First-principles data

The (001) surface of NiSeS [P213] (14.2 Å film) was studied in HSE, where its near-Fermi-level density of states (DOS, window half-width ≈ 0.2 eV) equals 0.276 states/eV per atom.

A (110) film of GdPtSi (about 7 Å thick, with Au for the outermost Pt) was studied in GGA-PBEsol, where its near-Fermi-level density of states (DOS, window half-width ≈ 0.2 eV) equals 0.766 states/eV per atom, its near-EF spin polarization equals -6.15 % and its maximum local spin moment equals 7.013 μ_B.

The (100) facet of MnCo5Ga2 [I4/mmm] (d_slab = 8.0 Å) was studied in HISS, where its near-Fermi-level density of states (DOS, window half-width ≈ 0.2 eV) equals 0.236 states/eV per atom, its near-EF spin polarization equals 15.68 % and its maximum local spin moment equals 4.210 μ_B.

Within BEEF-vdW, the (010) facet of Sc5As4Se [Immm] (d_slab = 8.1 Å) is found to have a near-Fermi-level density of states (DOS, window half-width ≈ 0.2 eV) of 0.282 states/eV per atom.

An isolated sheet of niobium disulfide [R3m] (1 layer thick) was studied in rVV10, where its near-Fermi-level density of states (DOS, window half-width ≈ 0.2 eV) equals 0.668 states/eV per atom.

Within WC, the (100) facet of Nb6NiCu [I4/mmm] (d_slab = 11.6 Å) is found to have a near-Fermi-level density of states (DOS, window half-width ≈ 0.2 eV) of 1.136 states/eV per atom.

The (11-20) facet of PdNi2Si4 [R-3m] (d_slab = 9.1 Å) was studied in vdW-DF-cx, where its near-Fermi-level density of states (DOS, window half-width ≈ 0.2 eV) equals 0.312 states/eV per atom.

The (010) facet of La3Pd2Au3 [Cmcm] (d_slab = 10.5 Å) was studied in r²SCAN, where its near-Fermi-level density of states (DOS, window half-width ≈ 0.2 eV) equals 0.727 states/eV per atom.

The (110) surface of MoNiAu2 [P4mm] (3.9 Å film) was studied in r²SCAN, where its near-Fermi-level density of states (DOS, window half-width ≈ 0.2 eV) equals 0.697 states/eV per atom.

A thin (110)-oriented layer of MgYPt2 (approximately 7 Å thick, with Cd on the outermost Mg sites) was studied in GGA-PBEsol, where its near-Fermi-level density of states (DOS, window half-width ≈ 0.2 eV) equals 0.271 states/eV per atom.

body-centered cubic strontium was studied in GGA-PBEsol, where its near-Fermi-level density of states (DOS, window half-width ≈ 0.2 eV) equals 1.140 states/eV per atom and its Fermi velocity averaged over the Fermi surface equals 2.863 10⁵ m/s.

Within BEEF-vdW, the (101) facet of SrCu4Ga4 [I4/m] (d_slab = 7.9 Å) is found to have a near-Fermi-level density of states (DOS, window half-width ≈ 0.2 eV) of 0.428 states/eV per atom.

Within r2SCAN+D3(BJ), Ag2CuSn [Pmmn] is found to have a near-Fermi-level density of states (DOS, window half-width ≈ 0.2 eV) of 0.274 states/eV per atom.

The (110) facet of VMo [Pm-3m] (d_slab = 8.6 Å) was studied in LDA (VWN), where its near-Fermi-level density of states (DOS, window half-width ≈ 0.2 eV) equals 0.978 states/eV per atom.

Within TASK, CaAuSb [P63mc] is found to have a near-Fermi-level density of states (DOS, window half-width ≈ 0.2 eV) of 0.016 states/eV per atom.

The (010) surface of Zr2Co2Al [Immm] (7.8 Å film) was studied in r²SCAN, where its near-Fermi-level density of states (DOS, window half-width ≈ 0.2 eV) equals 0.659 states/eV per atom.

The (001) facet of Ir5Rh4 [Immm] (d_slab = 11.4 Å) was studied in r2SCAN+D3(BJ)-ATM+SOC, where its near-Fermi-level density of states (DOS, window half-width ≈ 0.2 eV) equals 1.131 states/eV per atom.

Within DFT-LDA, the (10-10) surface of ScNb2B6 [P6/mmm] (4.6 Å film) is found to have a near-Fermi-level density of states (DOS, window half-width ≈ 0.2 eV) of 0.510 states/eV per atom.

The (10-10) surface of Zr3Ni4Si2 [P-62m] (10.9 Å film) was studied in r²SCAN, where its near-Fermi-level density of states (DOS, window half-width ≈ 0.2 eV) equals 0.867 states/eV per atom.

The (001) facet of LaRhSi2 [Cmcm] (d_slab = 8.4 Å) was studied in SOGGA, where its near-Fermi-level density of states (DOS, window half-width ≈ 0.2 eV) equals 0.604 states/eV per atom.

BaMgAu2Zn [I-4m2] was studied in r2SCAN+SOC, where its near-Fermi-level density of states (DOS, window half-width ≈ 0.2 eV) equals 0.400 states/eV per atom.

Within GGA-PBEsol, the (101) surface of YbPb [P4/mmm] (5.5 Å film) (remark: doubtful) is found to have a near-Fermi-level density of states (DOS, window half-width ≈ 0.2 eV) of 2.090 states/eV per atom.

Within r²SCAN, the (100) facet of GdCu2Si2 [I4/mmm] (d_slab = 4.0 Å) (remark: doubtful) is found to have a near-Fermi-level density of states (DOS, window half-width ≈ 0.2 eV) of 0.378 states/eV per atom.

The (10-10) facet of YCuPb [P63mc] (d_slab = 3.9 Å) was studied in r²SCAN, where its near-Fermi-level density of states (DOS, window half-width ≈ 0.2 eV) equals 0.675 states/eV per atom.